First-principles data

## triclinic CuAg3Si2S2Se4 (space group P1, #1)
HSE06 hybrid DFT results
formation enthalpy: -0.40 eV/atom

## GeAsSe (space group C2/m), sheet, 1 layer
rVV10 results
formation enthalpy: 0.03 eV/atom

## orthorhombic Zr2TiV6Mn3 (space group Immm, #71)
DFT (PBEsol) results
formation enthalpy: -0.05 eV/atom

## tetragonal Ni12In2AlGa (space group I4/mmm, #139)
DFT (PBEsol) results
formation enthalpy: -0.23 eV/atom

## tetragonal Ti3Cu2Ga (space group P4/mmm, #123)
DFT-LDA results
remark: doubtful: it includes the strain energy of another functional's geometry
formation enthalpy: -0.24 eV/atom

## monoclinic PdSnSe4 (space group C2/m, #12), isolated sheet, number of layers: 1
r2SCAN+D3(BJ) results
formation enthalpy: -0.28 eV/atom

## hexagonal K2NaP (space group P63mc, #186)
DFT (PBEsol) results
formation enthalpy: -0.22 eV/atom

## monoclinic Ru4IrRh3Co6 (space group Pm, #6)
DFT (PBEsol) results
formation enthalpy: 0.11 eV/atom

## AlB7N4P4 (space group Cm)
r2SCAN+D4 results
remark: doubtful: it includes the strain energy of another functional's geometry
formation enthalpy: -0.44 eV/atom

## hexagonal ZrNi2Si (space group P63/mmc, #194)
DFT (PBEsol) results
formation enthalpy: -0.80 eV/atom

## orthorhombic InGa2As2Sb (space group Imm2, #44)
r2SCAN meta-GGA results
formation enthalpy: -0.33 eV/atom

## monoclinic Ta2Nb2SeS11 (space group Pm, #6)
vdW-DF-C09 results
remark: doubtful: it includes the strain energy of another functional's geometry
formation enthalpy: -1.21 eV/atom

## CoPdNi2 (space group R3m)
r2SCAN meta-GGA results
formation enthalpy: 0.06 eV/atom

## orthorhombic Ga5AlAs4Sb2 (space group Pmm2, #25)
DFT (PBEsol) results
formation enthalpy: -0.23 eV/atom

## monoclinic Zr2TaS6 (space group C2/m, #12)
SevenNet-0 (machine-learned potential) results
remark: doubtful: it includes the strain energy of another functional's geometry
formation enthalpy: -1.32 eV/atom

## tetragonal Mg2Zn2S3Se (space group P4/mmm, #123)
DFT (PBEsol) results
formation enthalpy: -0.93 eV/atom